Computed values

compound	system	functional	remark	E_form (ref. CH4(g), NH3(g), H2(g)) [eV]
Me-amd adsorbed on Al/Sc-terminated Al3Sc(111)	Me-amd: N,N'-dimethylacetamidinate	optB88-vdW//rev-vdW-DF2	the same calculation in rev-vdW-DF2 missed its lab check	2.52